CH3Cl adsorbed on Al/Cu-terminated θ-CuAl2(101) | rev-vdW-DF2 | longest C–H bond in the adsorbed species: 1.10 Å | d(C–Cl) in the adsorbate: 1.80 Å
CH3OH adsorbed on Ru(0001) precovered with 2.0 CH2CHCHCH2 per nm², 1.02 nm² cell | rev-vdW-DF2 | longest C–H bond in the adsorbed species: 1.11 Å | d(C–O) in the adsorbate: 1.44 Å | d(O–H) in the adsorbate: 0.99 Å